r2SCAN ΔSCF on r2SCAN+rVV10 geometries predicts that a Zn atom (in C2H5Zn; bonded to C, and to 3 N of the surface) of the adsorbed product of the step N-H* + ZnEt2 → N-ZnEt* + C2H6 on (111)-oriented TiN with one NH on every N site of the next growth layer (coverage 1.08 per nm²) (remark: not checked against measurements; an idealized termination; the product may have lower forms) has an initial-state part of the Zn 2p3/2 shift (relative to Zn bonded to 2 C in gaseous ZnEt2, after adding the adsorbate-free surface's work function) of -1.84 eV.
r2SCAN+rVV10 predicts that a C atom (bonded to 3 H and C; one of 2 alike) of intact adsorbed AlMe2(OiPr) on 4H-SiC(0001), with one OH on each top Si atom (coverage 1.02 per nm²) (remark: an idealized termination) has a bonded C–H distance of 1.09 Å, a C–C bond length of 1.52 Å and a height h above the top non-H atom of the adsorbate-free slab of 3.0 Å.
HSE06 on r2SCAN geometries predicts that the F-43m BP host with cadmium incorporated at 1.56% of the boron lattice positions (6.7×10²⁰ cm⁻³) (periodic array of neutral dopants, at the undoped r2SCAN lattice, no spin-orbit coupling) (remark: not checked against measurements; its carriers are neither clearly free nor bound; the valence band edge is ill-defined) has a doping-induced shift of the lowest VBM-derived level of -0.345 eV, a SW of the lowest VBM sublevel of 51 %, an E_v(doped) − E_v(undoped) for the second-lowest sublevel of the split edge of 0.467 eV and a spectral weight carried by the second-lowest component of the split valence band maximum of 46 %.
ωB97X-D3(BJ) gives gaseous V(NtBu)Cl3⁺ (doublet, cation of: (tert-butylimido)trichlorovanadium) (remark: the ion is at best metastable) a vibrational zero-point energy of 3.545 eV.
rev-vdW-DF2//r2SCAN+rVV10 gives the etch step CF4(g) → CF2 (on 1 O) + 2 F (each on 1 Al), with the surface's O-Al formed, and O-Al parted (CF4 breaking its C-F bond) on pristine α-Al2O3(0001) (1.37 nm² cell) (remark: not checked against measurements) an E(TS) − E(adsorbed state) of 1.61 eV, an energy of the transition state relative to the isolated reactants of 1.30 eV, a reverse reaction barrier of 3.73 eV and an effective barrier, defined as the largest rise from any state to a later state of 1.61 eV.
r2SCAN ΔSCF on r2SCAN+rVV10 geometries predicts that an O atom (in C12H21O2Ti; bonded to C and Ti; accepting an H bond from O; one of 2 alike) of the adsorbed product of the step O-H* + Ti(C5Me5)(OMe)3 → O-Ti(C5Me5)(OMe)2* + MeOH on hydroxylated (001) surface of anatase TiO2 with 4.7 terminal OH groups per nm² (coverage 0.78 per nm²) (remark: its lab check passed, but had no case like this; the real surface's full reconstruction is left out; the product may have lower forms) has an E_B(O 1s) (adsorbate-free surface E_vac = 0, calibrated to one experimental line) of 536.40 eV, an O 1s binding energy shift relative to the substrate peak of 0.74 eV, a ΔBE_initial(O 1s) vs. substrate peak of -0.32 eV and an O 1s core-level shift from the substrate line (final-state part only) of 1.06 eV.
rev-vdW-DF2 gives the cyclic surface species cyclo[CH(SiI3)CHCHCHCH] on the mixed silicon/titanium-terminated Ti5Si3(0001) face (remark: the program warned about an electronic state; some starts fell apart, so it may be short-lived) a d(C_ads–Ti_surf), shortest of 2.12 Å, a d(H_ads–Ti_surf), shortest of 1.97 Å, a d(C_ads–Si_surf), shortest of 2.31 Å, a longest iodine-silicon bond length in the adsorbate of 2.46 Å, an adsorbate Si–C bond length of 1.91 Å and an adsorbate C–H bond length of 1.15 Å.
RPBE//rev-vdW-DF2 predicts that adsorbed CH2 on Me-amd-precovered (2.5 nm⁻²) Ir(111) (1.61 nm² cell, Me-amd: N,N'-dimethylacetamidinate) (remark: the same calculation in rev-vdW-DF2 missed its lab check on clean surfaces) has a formation energy ΔE_f with respect to gaseous CH4 and H2 of 1.18 eV.
DD-RSH-CAM predicts that Cu on Ga's site in Ga7AlAs8 in F-43m (an ordered alloy, on the 4a site with 4 As neighbours at a mean 2.46 Å) (remark: may be too deep; this method missed its lab check on levels) has a PL band width W(300 K) for hole capture by the -2 state of 0.23 eV.
DD-RSH-CAM predicts that a Bi dopant on a Si site (Bi(Si)) in hafnium(IV) silicate (HfSiO4) in I41/amd (remark: spin-orbit coupling matters here, and is left out; this method missed its lab check) has a charge-state transition level (+1/0) referenced to the VBM of 3.80 eV, a charge-state transition level (+1/0) under the CBM of 5.09 eV, a charge-state transition level (0/−1) referenced to the VBM of 4.25 eV, a charge-state transition level (0/−1) under the CBM of 4.64 eV, a charge-state transition level (−1/−4) referenced to the VBM of 7.66 eV and a charge-state transition level (−1/−4) under the CBM of 1.23 eV.
RPBE//rev-vdW-DF2 gives the reaction SiI3OCH3* → SiI2OCH3* + I* on Si-terminated ZrSi2(021) (axes c < a < b) an E_TS − E(gas-phase reactant) of 0.48 eV.
HISS predicts that Re on Ti's site in tetragonal SrTiO3 in I4/mcm (net spin 2 μB at charge +1 and 3 μB at charge 0) (remark: depends on the cell's size; may include a distortion of the host itself; such values missed their lab check) has an energy released on relaxing charge state +1 from the equilibrium geometry of charge state 0 to its own of 1.05 eV, a Huang–Rhys factor in charge state +1, starting from the geometry of charge state 0 of 18, an effective vibrational quantum ħΩ at charge +1 along the generalized coordinate Q between charge states +1 and 0 of 50 meV, an energy released on relaxing charge state 0 from the equilibrium geometry of charge state +1 to its own of 1.02 eV, a Huang–Rhys factor in charge state 0, starting from the geometry of charge state +1 of 17 and an effective vibrational quantum ħΩ at charge 0 along the generalized coordinate Q between charge states +1 and 0 of 50 meV.